Computed values

Formula  Case  Method  Remark  Result
a Si dangling bond (backed by three C) near the interface of SiO2 on 4H-SiC(1-100)  0.2 Å into the 4H-SiC from interface 1, total charge 0, reaction: Si• + H2 → Si-H + H  r²SCAN  one path at one site in one model; the end was held apart, and is no minimum; the same calculation in HSE06 missed its lab check  final-state energy on the reaction path, measured from the unreacted neutral dangling bond and isolated H$_{2}$ 0.89 eV
unsaturated bond on a Si atom bonded to three O atoms, close to the interface of SiO$_{2}$ on Si(110)  4.3 Å into the amorphous SiO2 from interface 2, total charge 0, reaction: Si• + H2 → Si-H + H  r2SCAN+rVV10  one path at one site in one model; the products have a lower arrangement; the same calculation in HSE06 missed its lab check  final-state energy on the reaction path, measured from the unreacted neutral dangling bond and isolated H$_{2}$ 0.39 eV
two-Si-backed N dangling-bond trap near the Si$_{3}$N$_{4}$-on-Si(001) interface  4.4 Å into the amorphous Si3N4 from interface 1, total charge 0, reaction: N• + H2 → N-H + H  HISS  one path at one site in one model; the products have a lower arrangement; not checked against measurements  final-state energy on the reaction path, measured from the unreacted neutral dangling bond and isolated H$_{2}$ 0.07 eV
Ge dangling bond back-bonded to three Ge atoms near the GeO$_{2}$/Ge(001) interface  0.9 Å into the Ge from interface 1, total charge 0, reaction: Ge• + H2 → Ge-H + H  r²SCAN  one path at one site in one model; the end is hardly a minimum; not checked against measurements  final-state energy on the reaction path, measured from the unreacted neutral dangling bond and isolated H$_{2}$ 1.55 eV
N dangling bond (backed by three Ga) near the interface of Al₂O₃ on GaN(0001)  1.1 Å into the GaN from interface 2, the N face, (000-1), of GaN against Al2O3, total charge 0, reaction: N• + H2 → N-H + H  RPBE  one path at one site in one model; the released atom ends up bonded, not free; not checked against measurements  final-state energy on the reaction path, measured from the unreacted neutral dangling bond and isolated H$_{2}$ 0.26 eV; ΔE of reaction, isolated reactants to isolated products -0.02 eV
threefold-coordinated Si atom with one dangling bond and three C neighbours, near the interface between Al$_{2}$O$_{3}$ and 4H-SiC(0001)  0.9 Å into the 4H-SiC from interface 1, the Si face, (0001), of 4H-SiC against Al2O3, total charge 0, reaction: Si• + H2 → Si-H + H  r2SCAN+rVV10  one path at one site in one model; the end was held apart, and is no minimum; the H2 is bound to the site; the same calculation in HSE06 missed its lab check  final-state energy on the reaction path, measured from the unreacted neutral dangling bond and isolated H$_{2}$ 0.98 eV
an As dangling bond (backed by one As, one Ga and one In) near the interface of Al2O3 on As-terminated In0.5Ga0.5As(001)  1.4 Å into the In0.5Ga0.5As from interface 2, the lower As-terminated (001) face of In0.5Ga0.5As against Al2O3, total charge 0, reaction: As• + H2 → As-H + H  r²SCAN  one path at one site in one model; the released atom ends up bonded, not free; the end was held apart, and is no minimum; not checked against measurements  final-state energy on the reaction path, measured from the unreacted neutral dangling bond and isolated H$_{2}$ 0.49 eV
a Ga dangling bond (backed by three N) near the interface of Al2SiO5 on GaN(0001)  0.9 Å into the GaN from interface 1, the Ga face, (0001), of GaN against Al2SiO5, total charge 0, reaction: Ga• + H2 → Ga-H + H  LC-ωPBE  one path at one site in one model; the end was held apart, and is no minimum; the released atom ends up bonded, not free; not checked against measurements  final-state energy on the reaction path, measured from the unreacted neutral dangling bond and isolated H$_{2}$ 1.44 eV